First-principles data

a-InGaZnO (In:Ga:Zn = 1:3:2), O atom (bonded to 1 In, 1 Ga and 1 Zn; 2.54 Å from the defect) at an O vacancy holding two H (charge +2; as one H on metal and a hydroxyl; the missing O was bonded to 2 In, 1 Ga and 1 Zn; nearest metals Ga at 1.7 Å, In at 2.2 Å, Zn at 2.6 Å, In at 2.7 Å and Ga at 3.7 Å) by DFT (r2SCAN) (remark: not checked against measurements; a learned potential made the glass; without the cell's charged background, about 0.2 eV higher per unit of positive charge; with the core hole its sign may differ) => initial-state contribution to the O 1s binding energy shift from the average over O atoms in the defect-free film 0.27 eV, O 1s binding energy shift in the initial-state approximation, relative to the same atom without the defect 0.32 eV